Calculated properties

collision-limit rate theory on PBE0-D3(BJ)//ωB97X-D3(BJ) run on HfH2Cl2 + BH3 → HfH3Cl + BH2Cl (gas-phase ligand exchange) (remark: not checked against measurements; no saddle was found, and the real rate may be far lower; the pair may be trapped as a complex) finished: log10 of an upper limit on the rate constant (cm³ molecule⁻¹ s⁻¹) at 100 °C in the high-pressure limit = -25.3, log10 of an upper limit on the rate constant (cm³ molecule⁻¹ s⁻¹) at 200 °C in the high-pressure limit = -21.8, log10 of an upper limit on the rate constant (cm³ molecule⁻¹ s⁻¹) at 300 °C in the high-pressure limit = -19.4, log10 of an upper limit on the rate constant (cm³ molecule⁻¹ s⁻¹) at 400 °C in the high-pressure limit = -17.8
optB88-vdW//rev-vdW-DF2 run on the reaction COH* → OH* + C* on Al/Cu-terminated θ-CuAl2(101) (remark: the same calculation in rev-vdW-DF2 missed its lab check) finished: E_a from the adsorbed reactant = 0.10 eV
HSE06 ΔSCF run on Al2O3 on GaN(0001), Ga atom (bonded to 1 H at 1.66 Å and 3 N at 1.92 to 1.94 Å; bonded to the added H; 0.9 Å into the GaN from the interface at the Ga face (0001) of GaN) at an O vacancy with added 2 H (charge +2; 0.9 Å into the amorphous Al2O3 from the interface at the Ga face (0001) of GaN) in a stack (remark: atoms' shifts narrowly missed their lab check; one small model of the interface; the glass has partly ordered) finished: ΔBE (Ga 2p, same atom, with defect minus without) = 0.77 eV
PW6B95-D3(BJ)//ωB97X-D3(BJ) run on reactant complex of the gas-phase ligand exchange MoO2(acac)2 + SiH2Cl2 → MoO2(acac)Cl + SiH2ClOC(CH3)(CHC(CH3)(O)), singlet; acac: acetylacetonate (remark: not checked against measurements) finished: enthalpy at 298 K with respect to the infinitely separated reactants = -29.0 kJ/mol
CCSD(T)//ωB97X-D3(BJ) run on Sc(CH3)Br2 + Al(CH3)3 → Sc(CH3)2Br + Al(CH3)2Br (gas-phase ligand exchange) (remark: not checked against measurements) finished: enthalpy of reaction at 298 K = 59.0 kJ/mol
transition-state theory on HSE06-D3(BJ)//r²SCAN+rVV10 run on α-cristobalite SiO2(101) surface with 4.9 single silanol groups/nm², reaction O-SnBr3* + H2O → O-SnBr2(OH)* + HBr (co-reactant's ligand exchange; following O-H* + SnBr4 → O-SnBr3* + HBr; the grafted Sn is bonded to one O of the surface), periodic cell with a 1.63 nm² cross section (remark: r2SCAN+rVV10 missed its lab check on barriers; the products lie above the transition state) finished: log10 of the rate constant (s⁻¹) for reaction from the adsorbed state at 300 °C = 3.3, log10 of the rate constant (s⁻¹) for reaction from the adsorbed state at 400 °C = 4.5
HSE06 run on zinc-blende GaP [F-43m], Sn on P's site, in its lowest form at each charge (remark: the spin is unsure; not checked against measurements) finished: (+1/0) charge transition level above the VBM at -1.5% hydrostatic volume change = 0.192 eV, (+1/0) charge transition level above the VBM at +1.5% hydrostatic volume change = 0.208 eV, charge transition level ε(+1/0) relative to the VBM at -2% biaxial strain in the (001) plane, most favorable defect orientation = 0.164 eV, charge transition level ε(+1/0) relative to the VBM at +2% biaxial strain in the (001) plane, most favorable defect orientation = 0.082 eV, defect level E(+1/0) − E_v in the most stable orientation, uniaxially stressed along [110] to -1% strain = 0.125 eV, defect level E(+1/0) − E_v in the most stable orientation, uniaxially stressed along [110] to +1% strain = 0.188 eV
r²SCAN run on amorphous In-Ga-Zn oxide (In:Ga:Zn = 1:2:1), O atom (neighbours Ga at 1.84 Å (which has 3 O), Ga at 1.88 Å (5 O), Zn at 2.01 Å (4 O), Zn at 2.49 Å (5 O); 4.88 Å from the defect) at an O vacancy holding one H (charge 0; as H on metal; the missing O was bonded to 1 In and 2 Ga; nearest metals Ga at 1.8 Å, Ga at 2.3 Å, Ga at 3.1 Å, In at 3.4 Å and Ga at 3.5 Å) (remark: not checked against measurements; a learned potential made the glass; this form is never the stable one in HSE06) finished: ¹⁷O Fermi contact term = -81.0 MHz, ¹⁷O hyperfine principal value (smallest in magnitude) = -66.0 MHz, intermediate-magnitude principal component of the oxygen-17 hyperfine interaction = -67.0 MHz, largest-magnitude principal value of the ¹⁷O hyperfine tensor = -111 MHz
PBEsol run on zirconium orthosilicate [I41/amd], Ge_i center, ground-state configuration along the migration path (remark: depends on the cell's size; a rival form or path lies close; not checked against measurements) finished: lowest principal elastic dipole moment at charge +4 and E_F = E_v (positive sign: defect expands the lattice) = 17.9 eV, intermediate principal double-force moment of the defect (elastic dipole, positive = expansive), charge +4, Fermi level at the top of the valence band = 21.2 eV, highest elastic dipole principal value for the defect with charge +4, Fermi level at the top of the valence band (expansion positive) = 27.2 eV
HSE06 on r²SCAN geometries run on amorphous In-Ga oxide (In:Ga = 2:1), O atom (bonded to 3 In; 2.78 Å from the defect) at an O vacancy (charge 0; the missing O was bonded to 3 In; nearest metals In at 1.6 Å, In at 1.9 Å, In at 2.3 Å, In at 3.3 Å and In at 3.5 Å) (remark: such values missed their lab check; a learned potential made the glass) finished: C_Q (e²qQ/h) of ¹⁷O = 6.26 MHz
r²SCAN+rVV10 on rev-vdW-DF2 geometries run on bare WC(0001), ending in W, ordered monolayer of the thiol C12H26S (R-SH → RS* + ½ H2, R = dodecyl), surface density 5.47 molecules per nm², 2 in each cell (remark: not checked against measurements) finished: ΔE_rxn per molecule (vs uncoated surface + gas, negative if favourable) = -3.21 eV, work function of the surface without the monolayer = 5.15 eV
HSE06 run on tetragonal SrTiO3 [I4/mcm], Al on Ti's site next to interstitial H, charge +1, spin 1/2, about C1 symmetry, nucleus: Al with 6 O at 1.85 to 2.06 Å and 1 H at 2.06 Å, part of the defect, 1.89 Å from the atom with the most spin (remark: some of the distortion may be the host's own; the isotropic part lacks core polarization) finished: isotropic component of the aluminum-27 hyperfine interaction = -26.1 MHz, ²⁷Al anisotropic hyperfine constant b (A∥ = a + 2b) = -0.53 MHz
HSE06-D3(BJ)//r²SCAN+rVV10 run on Ge(111) with one F on each top Ge atom, etch step Br2(g) → Br (on a further Ge) + Br (on a further Ge), with the surface's Ge-Ge and Ge-Ge parted, and Ge-F formed, and Ge-F parted (the first reaction of Br2 near the Ge-Ge back bond of (*Ge)GeF3; once the site has reacted with 2 F2), lateral cell area of 1.25 nm² (remark: r2SCAN+rVV10 missed its lab check on barriers; an adsorbed atom starts beneath the surface; another bond may react more easily) finished: energy barrier from the adsorbed state = 1.29 eV, relative energy of the transition state, with the separated reactants as zero = 1.01 eV, backward reaction barrier = 1.36 eV, effective barrier, defined as the largest rise from any state to a later state = 1.29 eV
PBEsol ΔSCF on r²SCAN+rVV10 geometries run on bare Ta(110), C atom (bonded to O and 2 C, and to Ta of the surface) of intact adsorbed acetylacetone (enol), coverage 0.81 per nm² (remark: not checked against measurements) finished: core-level C 1s binding-energy shift (relative to C bonded to O and 2 C in gaseous Hacac, 1.31, 1.38 and 1.49 Å from its heavy neighbours, after adding the adsorbate-free surface's work function) = -2.28 eV
PBEsol run on hydroxylated (001)-oriented monoclinic ZrO2 surface with 7.5 × 10¹⁴ bridging OH/cm², band of the O-H stretch of OH bonded to two Zr (4 modes per cell), lateral cell size 1.1 nm² (remark: such values missed their lab check in r2SCAN+rVV10) finished: harmonic freq. (intensity-weighted avg.) = 3703 cm^-1
LAK on r²SCAN geometries run on amorphous gallium zinc oxide with an atomic Ga:Zn ratio of 5:1, O atom (bonded to 3 Ga; 2.59 Å from the defect) at interstitial H (charge -1; as H on metal; nearest metals Ga at 1.6 Å, Ga at 2.6 Å, Ga at 2.7 Å, Ga at 2.8 Å and Zn at 2.9 Å) (remark: such values missed their lab check; a learned potential made the glass; usually not the lowest form at this charge) finished: C_Q (e²qQ/h) of ¹⁷O = 3.76 MHz